## GaTe (gallium telluride), two-dimensional structure
HSEsol results
calculated band-gap energy: 2.17 eV

## trigonal MgO$_{6}$Zn$_{5}$ (P3m1, trigonal), uniaxial ε_[1$\bar{1}$00] = +2%, ε$_{⊥}$ = 0
PET-MAD-S 1.6 (machine-learned potential) results
strain energy per atom: 2.932 meV atom⁻¹
uniaxial stress (tension positive): 4.016 GPa

## CaSrHf2O6 (P4/mmm)
DFT (PBEsol) results
crystallographic density D$_{x}$: 7.002 g/cc
mean NN distance: 2.214 Å
a-axis lattice constant: 4.099 Å
lattice parameter c: 8.197 Å
⟨d⟩ from the Ca site to its 12 NNs: 2.885 Å

## orthorhombic B$_{4}$CoMn (Pmm2, orthorhombic), ε$_{biax}$ = +2.4% in the (001) plane
CHGNet 0.3.0 (machine-learned potential) results
average volume per atom: 8.1 A^3/atom

## trigonal AlGa$_{2}$N$_{3}$ (P3m1, trigonal), pressurized to 9 GPa
PW91 results
hole eff. mass (directional harmonic avg.): 0.645 mₑ

## triclinic H$_{2}$O$_{3}$S (P1, triclinic), same cell size and shape as H$_{2}$SeO$_{3}$
HSE06@PBE results
calculated band-gap energy: 6.90 eV

## rhombohedral Hf$_{3}$PtS$_{8}$ (R$\bar{3}$m, rhombohedral)
RPBE results
remark: doubtful: it includes the strain energy of another functional's geometry
ΔE$_{f}$: -1.13 eV per atom

## tetragonal Hf$_{5}$N$_{8}$Si (I$\bar{4}$, tetragonal)
PET-MAD-S 1.6 (machine-learned potential) results
wavenumber of the lowest-lying optical phonon at the Brillouin zone centre (negative if imaginary): -48.81 1/cm

## hexagonal InSb (indium antimonide) (P$\bar{6}$m2, hexagonal)
DFT (PBE) results
a-axis lattice constant: 3.395 Å
lattice parameter c: 5.549 Å
crystallographic density D$_{x}$: 7.090 g/cc
mean NN distance: 3.395 Å
lab value: InSb (cubic, F-43m): density = 5.74 g/cm³ (at the melting point)

## tetragonal Mo$_{8}$N$_{5}$ (P$\bar{4}$m2, tetragonal)
DFT (PBEsol) results
average volume per atom: 11.3 A^3/atom

## monoclinic ordered In$_{0.5}$Ga$_{0.5}$N (Cm, monoclinic), uniaxial [001] strain of -1.5%
revPBE+D3(BJ) results
hole eff. mass (directional harmonic avg.): 0.214 mₑ

## orthorhombic AgAl$_{8}$CuNi$_{2}$Pt$_{4}$ (Imm2, orthorhombic), ε$_{biax}$ = +1% in the (001) plane
PET-OMat-S (machine-learned potential) results
average volume per atom: 14.2 A^3/atom